K4CdAsP (R3m) | r²SCAN+rVV10 | distance to the next valence band: 0.00 eV
Ba₇Zr(BO₃)₆ (No. 148) | r2SCAN meta-GGA | distance to the next valence band: 0.00 eV
Sr₃Sc₂MoO₉ (No. 12) | r2SCAN meta-GGA | distance to the next valence band: 0.00 eV
TbSb₂O₄Cl (No. 123) | r2SCAN meta-GGA | distance to the next valence band: 0.86 eV
CaZnZr₂N₄ (No. 63) | r2SCAN meta-GGA | distance to the next valence band: 0.00 eV
Ba₃YInS₆ (No. 167) | r²SCAN+rVV10 | distance to the next valence band: 0.00 eV
SbSeCl (No. 62) | r²SCAN+rVV10 | distance to the next valence band: 0.00 eV
CaHf15O31 (P1) | r2SCAN meta-GGA | distance to the next valence band: 0.01 eV